Simulation summary

Nb5W3 (space group P4/mmm) / Eliashberg theory (on r2SCAN's linear response, with PBEsol's spin-orbit correction) / linear specific heat coefficient γel (r2SCAN, incl. any SOC correction): 24.71 mJ/(mol K²) / anisotropic Eliashberg Tc (r2SCAN, with any spin-orbit correction): 2.2 K / electron-phonon mass enhancement parameter λ: 0.56 / superconducting Tc within the isotropic approximation to Eliashberg theory: 1.8 K / clean-limit London penetration depth (r2SCAN, with any spin-orbit correction): 35 nm / clean-limit coherence length (r2SCAN, with any SOC correction): 307 nm
TaRh6In5 (space group Cmmm) / Eliashberg theory (on r2SCAN's linear response, with PBEsol's spin-orbit correction) / linear specific heat coefficient γel (r2SCAN, incl. any SOC correction): 12.56 mJ/(mol K²) / anisotropic Eliashberg Tc (r2SCAN, with any spin-orbit correction): 0.0 K / electron-phonon mass enhancement parameter λ: 0.291 / r2SCAN superconducting transition temperature from isotropic Eliashberg theory including any spin-orbit correction: 0.0 K / r2SCAN λ⟨ω²⟩ with spin-orbit correction where applied: 59 meV² / logarithmic average phonon frequency ω_log: 12.3 meV